Simulation summary

At the r²SCAN+D3(BJ)+SOC level, NbTaSe [I4mm, #107] (remark: doubtful: it includes the strain energy of another functional's geometry) shows an E_rel (reference: P4mm ordering, 54% unlike pairs) of -19.46 meV per atom.